DFT results

| compound | space group | system | theory | remark | result |
|---|---|---|---|---|---|
| intermetallic CaZr₄Zn₅ | P4/mmm, #123 | - | PET-OMAD-S (machine-learned potential) | without LO-TO splitting | maximum zone-center phonon frequency (no LO-TO splitting) 201 cm⁻¹ |
| intermetallic ScZr₂Fe | P4mm, #99 | neutral Zr antisite on the Fe site, 32 atoms/cell | r²SCAN | - | density of states within about 0.4 eV of the Fermi energy 1.076 states/eV per atom; spin polarization around the Fermi energy -11.00 %; total spin moment ms of the cell 4.545 Bohr magnetons; maximum spin magnetic moment on a single atom 1.900 Bohr magnetons |
| Ag12Zn3Al | P4/mmm | neutral C interstitial, 32-atom cell | r²SCAN | - | density of states within about 0.4 eV of the Fermi energy 0.263 states/eV per atom |
| intermetallic Ni₅Al₃ | Cmmm, #65 | Ag-for-Ni substitution (next to 6 Al and 7 Ni), on 1 of 20 sublattice sites | GGA-PBEsol | - | substitution energy 1.51 eV |
| SrPd₂Ge₂ (strontium palladium germanide) | I4/mmm, #139 | Ba-for-Sr substitution, on 1 of 5 sublattice sites | AM05 | - | density of states within about 0.4 eV of the Fermi energy 0.548 states/eV per atom |
| IrSi (iridium monosilicide) | P2₁/c, #14 | - | GGA-PBEsol | - | density of states within about 0.2 eV of the Fermi energy 0.094 states/eV per atom |
| CaBi₂F₈ (calcium bismuth fluoride) | I4/mmm, #139 | (100) slab, 8.4 Å thick film | r²SCAN | - | ionisation energy 8.58 eV |
| MoTaS₂Se₂ | P6̄m2, #187 | - | rev-vdW-DF2 | - | density of states within about 0.4 eV of the Fermi energy 0.465 states/eV per atom |
| intermetallic TaW₄Ir₅ | P4/mmm, #123 | (110) slab, 3.9 Å thick film | r2SCAN+rVV10 | - | surface energy per unit area 3.69 J m-2 |
| Hf₂MoPtSi₂ (hafnium molybdenum platinum silicide) | Pmn2₁, #31 | (100) slab, 11.1 Å thick film | PET-MAD-S 1.6 (machine-learned potential) | - | surface energy per unit area 2.56 J m-2 |
| Ga₆N₅Sb | Pm, #6 | neutral N antisite on the Ga site (site 1 of 6), 24 atoms/cell | r²SCAN | - | largest displacement of a host atom 0.453 Å |
| Ba₂Sn₂Sb₃ (barium tin antimonide) | P1̄, #2 | neutral Sn antisite on the Sb site (site 2 of 3), 28-site supercell, all Δμ = 0 relative to the elemental phases | optB88-vdW | doubtful: it includes the strain energy of another functional's geometry | formation energy E_f 0.16 eV |
| antiperovskite Sc3InN | Pm-3m | Li substituting for In, 1 in 8 | WC | - | density of states within about 0.4 eV of the Fermi energy 0.520 states/eV per atom |
| In4PAsSb2 | I-42m | Sn substituting for In, 1 in 16 | HSE | doubtful | total spin moment ms of the cell 0.250 Bohr magnetons; maximum spin magnetic moment on a single atom 0.041 Bohr magnetons |
| BeZnSi₂P₄ | I4̄, #82 | Sb-for-Zn substitution, on 1 of 4 sublattice sites | GGA-PBEsol | - | calculated HOMO-LUMO gap 0.000 eV |
| intermetallic Ca₂AgIn₅ | I4/mmm, #139 | neutral In vacancy (next to 4 Ca and 8 In), 32-site supercell, all Δμ = 0 relative to the elemental phases | r²SCAN | - | formation energy E_f 0.86 eV |
| BaInAs (barium indium arsenide) | Pnma, #62 | - | SevenNet-0 (machine-learned potential) | - | bulk modulus B0 28 GPa |
| Cs8AgAuBr6 | Immm | - | vdW-DF2 | - | mixing energy relative to Cs₄AuBr₃ and Cs₄AgBr₃ in the Cmmm structure 0.101 meV atom⁻¹ |
| Rb₂CoO₃ (rubidium cobalt oxide) | Cmce, #64 | (110) slab, 7.8 Å thick film | GGA-PBEsol | not the ground state | conduction band minimum below the vacuum level 3.01 eV |
| MoNCl₃ (molybdenum nitride trichloride) | P1̄, #2 | neutral N vacancy (site 2 of 2), 40 atoms/cell | HSE | doubtful: the result may have an error that comes from the set-up or the analysis | maximum spin magnetic moment on a single atom 0.897 Bohr magnetons |
| Cr₆AlP (chromium aluminum phosphide) | Pm3̄, #200 | neutral Al vacancy, 32 atoms/cell | PBEsol+DMFT | - | largest long-lived d-shell local moment in the paramagnetic state 0.166 Bohr magnetons; largest instantaneous d-shell magnetic moment 1.962 Bohr magnetons |
| cubic magnesium hexafluorozirconate | - | Bi-for-Zr substitution, on 1 of 4 sublattice sites | HSE | - | calculated maximum gap around the Fermi energy 4.940 eV; calculated HOMO-LUMO gap 1.538 eV; total spin moment ms of the cell 1 Bohr magnetons; maximum spin magnetic moment on a single atom 0.216 Bohr magnetons |
| L12 MgPt₃ | - | (111) slab, 6.8 Å thick film | HSE | - | WF 5.05 eV |
| intermetallic Sr₂Au | Pnnm, #58 | (001) slab, 11.2 Å thick film | r²SCAN | - | WF 2.69 eV |
| CaMgBi | - | (100) film, about 9 Å thick (on the ordered crystal's own axes), with Sr for the outermost Ca | rMS-RPBEl | - | density of states within about 0.2 eV of the Fermi energy 0.370 states/eV per atom |
| InMn2GaO6 | R3 | neutral Ga-on-Mn antisite (site 1 of 2), 40-atom cell, from the pure elements | GGA-PBEsol | - | formation energy E_f -0.49 eV |
| NaGaGeO₄ | I4̄, #82 | - | HSE | - | length of lattice vector a 5.092 Å; c 7.845 Å |
| UReB₄ (uranium rhenium boride) | Cmmm, #65 | - | N12 | - | density of states within about 0.4 eV of the Fermi energy 0.774 states/eV per atom |
| intermetallic ScTi₂Co₃ | P4/mmm, #123 | - | GGA-PBEsol | - | density of states within about 0.2 eV of the Fermi energy 0.936 states/eV per atom; spin polarization around the Fermi energy 5.43 %; arithmetic mean of the Voigt and Reuss shear moduli 50.87 GPa; E_Hill 136.7 GPa; second-order elastic constant C11 200.7 GPa; second-order elastic constant C12 83.46 GPa |
| intermetallic RuRh₂Co₂ | P3m1, #156 | - | MACE-MPA-0 (machine-learned potential) | - | arithmetic mean of the Voigt and Reuss shear moduli 120.3 GPa; E_Hill 310.3 GPa; second-order elastic constant C11 455.6 GPa; second-order elastic constant C12 174.0 GPa; second-order elastic constant C13 138.8 GPa; second-order elastic constant C33 404.2 GPa |
| CdSn₄Se₅ (cadmium tin selenide) | I4/m, #87 | - | r²SCAN | - | cell volume per atom 26.6 Å3/atom |
| CuPbAsS3 | Pmn21 | neutral As vacancy (site 2 of 2), 24-atom cell | GGA-PBEsol | doubtful | total spin moment ms of the cell 0.482 Bohr magnetons; maximum spin magnetic moment on a single atom 0.110 Bohr magnetons |